First-principles data

When Al4FeHf3 (P4/mmm) is calculated with HSE06 hybrid DFT, the mean atomic volume is 16.8 Å3/atom.

We ran SevenNet-0 (machine-learned potential) on Rb6Cs2Te3Se (Fmm2) and found that its polycrystalline shear wave velocity is 1.174 km/s and its θD from elastic constants is 104.3 K.

We ran r2SCAN meta-GGA on HfZr3N4 (Pmmm) and found that its bulk modulus B is 269 GPa.

We ran SevenNet-0 (machine-learned potential) on MoNbTa (Imma) and found that its frequency of the lowest Γ-point optical mode (negative values denote imaginary frequencies) is 50.32 cm⁻¹.

When TiAs (P6_3/mmc) is calculated with DFT-LDA, the electronic DOS in a window of about ±0.2 eV centered on the Fermi energy is 0.414 states/eV per atom.

We ran SCAN+rVV10 on Cu3Au-type SnNi3 (+0.8% uniaxial strain along [001]) and found that its electronic DOS in a window of about ±0.2 eV centered on the Fermi energy is 0.654 states/eV per atom, its mean Fermi speed is 1.514 10⁵ m/s, its strain-induced change in total energy is 0.333 meV/atom and its σ (uniaxial, tension positive) is 1.086 GPa.

We ran SevenNet-l3i5 (machine-learned potential) on Mg3SnSeTe3 (Pmm2) and found that its frequency of the lowest Γ-point optical mode (negative values denote imaginary frequencies) is 31.61 cm⁻¹.

When HfZrCN (I-4m2) is calculated with r2SCAN+SOC, the formation energy from the elements is -1.58 eV per atom.

When In3GaAl2Sb6 (P3m1) is calculated with r2SCAN meta-GGA (remark: doubtful: the gap is so narrow that the bands may be crossed or inverted), the computed Eg^dir is 0.116 eV.

When HgMnS2 (P3m1) (on the lattice of CdHgS2) is calculated with DFT-LDA, the net magnetic moment μ is 1.25 μB/atom.

When Ga2CuAuTe2Se2 (C2) is calculated with HISS, the computed E_gap is 0.85 eV.

When H3BOF4 (P-1) (at 4.5 GPa) is calculated with DD-r2SCANH, the computed Eg^dir is 15.04 eV.